DFT results

Q: What does PBE give for TlInSSe (P4/mmm) (at 0.5 GPa)?
A: The a-axis lattice constant is 4.153 Å, the unit-cell edge length c is 5.823 Å, the density ρ is 7.114 g/cc, the nearest-neighbor distance averaged over all atoms is 2.911 Å, the shortest Tl–neighbor distance in the first coordination shell is 2.911 Å and the longest center-to-vertex distance in the Tl coordination polyhedron is 2.937 Å.